{"formula": "TaAl", "sg": "P4/mmm, #123", "xc": "GGA-PBEsol", "remark": "without LO-TO splitting", "highest zone-center phonon [cm⁻¹]": 304}
{"formula": "HfTaZrN3", "sg": "P3m1, #156", "xc": "GGA-PBEsol", "volume [Å³ per atom]": 11.2}
{"formula": "Mn4CoGe3", "sg": "P-31m, #162", "xc": "GGA-PBE", "volume [Å³ per atom]": 13.5}
{"formula": "MgSnO2", "sg": "Imma", "case": "Imm2 order", "xc": "r²SCAN", "density [g/cm³]": 4.281, "mean distance to the nearest neighbour [Å]": 2.043}
{"formula": "Hf3ZrO8", "sg": "I-42m, #121", "case": "cell parameters taken from Hf3TiO8", "xc": "GGA-PBEsol", "remark": "doubtful", "hole mass (harmonic mean over directions) [m_e]": 1.188}
{"formula": "KLiNb2S6", "sg": "R32, #155", "xc": "vdW-DF-C09", "remark": "doubtful: it includes the strain energy of another functional's geometry", "formation energy [eV per atom]": -1.17}
{"formula": "cobalt dichloride (CoCl2)", "case": "nanosheet, uniaxially strained in-plane by +1%, normal to a shortest lattice vector", "xc": "GGA-PBE", "remark": "without LO-TO splitting", "highest zone-center phonon [cm⁻¹]": 243}
{"formula": "Ca2Br3Cl", "sg": "Pm, #6", "case": "-1.2% uniaxial deformation along [001]", "xc": "revTPSS", "remark": "doubtful", "hole mass (harmonic mean over directions) [m_e]": 1.417}
{"formula": "HfPtSe2Te2", "case": "nanosheet, +1.5% equibiaxial in-plane strain", "xc": "HSE06@PBE", "theoretical band gap [eV]": 0.70}
{"formula": "Co5Ni2Cu", "sg": "P3m1, #156", "xc": "GGA-PBE", "magnetic moment [μB per atom]": 1.17}
{"formula": "RuWO5", "sg": "Amm2, #38", "xc": "r²SCAN", "density of states within about 0.2 eV of the Fermi level [states/eV per atom]": 0.233}
{"formula": "MoZrS4", "sg": "Cmmm, #65", "case": "at 3 gigapascals", "xc": "GFN1-xTB (tight binding)", "volume [Å³ per atom]": 20.3}
{"formula": "In3Al4P4As3", "sg": "R3m, #160", "xc": "r2SCAN+D3(BJ)", "hole mass (harmonic mean over directions) [m_e]": 0.279}
{"formula": "Sr2CaF6", "sg": "Immm, #71", "case": "under biaxial strain of +2.4% in the (001) plane", "xc": "GGA-PBEsol", "static dielectric constant": 8.9}
{"formula": "In2Ga2P3As", "sg": "R3m", "case": "+1.5% biaxial strain in the (0001) plane", "xc": "GGA-PBEsol", "energy relative to the unstrained cell [meV/atom]": 4.221, "mean in-plane stress, positive in tension [GPa]": 2.010}
{"formula": "chalcopyrite AGS", "sg": "I-42d, #122", "case": "+2% biaxial strain parallel to (001), zero out-of-plane strain", "xc": "GGA-PBE", "mean distance to the nearest neighbour [Å]": 2.408, "shortest distance from Ag to its first shell of neighbours [Å]": 2.610, "longest distance from Ag to its first shell of neighbours [Å]": 2.610}